Calculated properties

HSE06 on r²SCAN geometries gives an O atom (bonded to 2 In and 1 Zn; to 1 In and 2 Zn without the defect; 2.61 Å from the defect) at interstitial H (charge -1; as H on metal; nearest metals Zn at 1.7 Å, Zn at 1.7 Å, Zn at 1.8 Å, In at 2.9 Å and Zn at 3.3 Å) in amorphous In-Ga-Zn oxide (In:Ga:Zn = 5:1:6) (remark: such values missed their lab check; a learned potential made the glass; usually not the lowest form at this charge; includes a lasting rearrangement of the glass) a quadrupole coupling C_Q of ¹⁷O of 3.54 MHz.

r²SCAN gives an O atom (bonded to 1 Ga and 2 Zn; to 1 In, 1 Ga and 2 Zn without the defect; 3.15 Å from the defect) at an O vacancy (charge +2; the missing O was bonded to 1 In, 1 Ga and 2 Zn; nearest metals Zn at 2.6 Å, Zn at 2.9 Å, Ga at 3.1 Å, In at 3.1 Å and In at 3.4 Å) in non-crystalline In–Ga–Zn oxide with [In]:[Ga]:[Zn] = 3:1:2 (remark: such values missed their lab check; a learned potential made the glass; includes a lasting rearrangement of the glass) a quadrupole coupling C_Q of ¹⁷O of 4.54 MHz and a field-gradient asymmetry η of 0.76.

LAK on r²SCAN geometries gives an O atom (bonded to 2 In and 2 Ga; 2.72 Å from the defect) at an O vacancy (charge +2; the missing O was bonded to 2 In and 2 Ga; nearest metals In at 2.1 Å, Ga at 2.4 Å, Ga at 2.5 Å, In at 2.5 Å and Ga at 3.6 Å) in amorphous In-Ga oxide (In:Ga = 1:2) (remark: such values missed their lab check; a learned potential made the glass) a quadrupole coupling C_Q of ¹⁷O of 2.51 MHz.

r²SCAN predicts that an O atom (bonded to 2 Ga; to 1 In and 2 Ga without the defect; 2.48 Å from the defect) at an O vacancy (charge +2; the missing O was bonded to 1 In and 1 Ga; nearest metals In at 2.4 Å, Ga at 2.5 Å, In at 3.0 Å, Ga at 3.3 Å and Zn at 3.3 Å) in low-density a-InGaZnO4 (ρ = 4.75 g/cm³) (remark: such values missed their lab check; a learned potential made the glass; includes a lasting rearrangement of the glass) has a quadrupole coupling C_Q of ¹⁷O of -5.81 MHz and a field-gradient asymmetry η of 0.44.

HSE06 on r²SCAN geometries predicts that an O atom (bonded to 1 Ga and 2 Zn; 3.50 Å from the defect) at an O vacancy (charge +2; the missing O was bonded to 1 Ga and 3 Zn; nearest metals Ga at 2.1 Å, Zn at 2.2 Å, Zn at 2.2 Å, Zn at 2.2 Å and Ga at 3.0 Å) in amorphous Ga-Zn-O with Ga:Zn = 1:1 (remark: such values missed their lab check; a learned potential made the glass; includes a lasting rearrangement of the glass; the sign means little, as η is near 1) has a quadrupole coupling C_Q of ¹⁷O of 5.66 MHz.

HSE06 on r²SCAN geometries predicts that an O atom (neighbours Zn at 1.94 Å (which has 4 O), Zn at 1.94 Å (3 O), Zn at 1.99 Å (4 O), In at 2.13 Å (5 O); 3.09 Å from the defect) at an O vacancy holding one H (charge -1; as H on metal; the missing O was bonded to 1 In and 3 Zn; nearest metals Zn at 1.5 Å, Zn at 1.8 Å, In at 2.0 Å, Zn at 2.5 Å and Zn at 3.1 Å) in amorphous In-Zn-O with In:Zn = 1:3 (remark: such values missed their lab check; a learned potential made the glass; it may ionize in a larger cell; metals trap two of the electrons, and in HSE06 such forms are almost never as stable as charge +1) has a quadrupole coupling C_Q of ¹⁷O of -1.89 MHz and a field-gradient asymmetry η of 0.42.

LAK on r²SCAN geometries gives an O atom (bonded to 3 In at 2.09 to 2.17 Å) in non-crystalline In–Ga–Zn oxide with [In]:[Ga]:[Zn] = 4:1:1 (pristine, quenched model 4) (remark: such values missed their lab check; a learned potential made the glass) a quadrupole coupling C_Q of ¹⁷O of -3.49 MHz.

HSE06 on r²SCAN geometries predicts that an O atom (bonded to 2 In, 1 Ga and 1 Zn; 3.81 Å from the defect) at an O vacancy holding one H (charge +1; as H on metal; the missing O was bonded to 1 In, 1 Ga and 2 Zn; nearest metals Ga at 1.8 Å, Zn at 2.0 Å, Zn at 2.4 Å, In at 2.6 Å and Zn at 3.5 Å) in amorphous In-Ga-Zn oxide (In:Ga:Zn = 2:1:3) (remark: such values missed their lab check; a learned potential made the glass) has a quadrupole coupling C_Q of ¹⁷O of -1.73 MHz.

LAK on r²SCAN geometries predicts that an O atom (bonded to 1 In and 3 Zn; 3.13 Å from the defect) at an O vacancy (charge 0; the missing O was bonded to 1 In and 3 Zn; nearest metals In at 1.7 Å, Zn at 1.7 Å, Zn at 1.7 Å, Zn at 2.6 Å and Zn at 3.3 Å) in amorphous In-Zn-O with In:Zn = 1:1 (remark: such values missed their lab check; a learned potential made the glass) has a quadrupole coupling C_Q of ¹⁷O of -1.40 MHz.

HSE06 on r²SCAN geometries gives an O atom (bonded to 1 Ga and 2 Zn; 3.04 Å from the defect) at interstitial H (charge +1; as a hydroxyl; nearest metals Zn at 2.5 Å, Zn at 2.5 Å, In at 2.7 Å, Ga at 2.9 Å and Zn at 3.0 Å) in non-crystalline In–Ga–Zn oxide with [In]:[Ga]:[Zn] = 1:3:6 (remark: such values missed their lab check; a learned potential made the glass; the structure isn't a minimum in HSE06) a quadrupole coupling C_Q of ¹⁷O of 4.31 MHz.

r²SCAN gives an O atom (bonded to 2 Ga and 1 Zn; 3.52 Å from the defect) at interstitial H (charge +1; as a hydroxyl; nearest metals Ga at 2.5 Å, Ga at 2.5 Å, Ga at 2.7 Å, Ga at 2.7 Å and Ga at 2.8 Å) in non-crystalline In–Ga–Zn oxide with [In]:[Ga]:[Zn] = 1:4:1 (remark: such values missed their lab check; a learned potential made the glass) a quadrupole coupling C_Q of ¹⁷O of 5.61 MHz and a field-gradient asymmetry η of 0.35.

HSE06 on r²SCAN geometries gives an O atom (bonded to 1 In and 3 Zn; 3.80 Å from the defect) at interstitial H (charge +1; as a hydroxyl; nearest metals Ga at 2.4 Å, In at 2.4 Å, In at 2.7 Å, Zn at 2.8 Å and Zn at 3.0 Å) in non-crystalline In–Ga–Zn oxide with [In]:[Ga]:[Zn] = 2:1:2 (remark: such values missed their lab check; a learned potential made the glass) a quadrupole coupling C_Q of ¹⁷O of 2.73 MHz.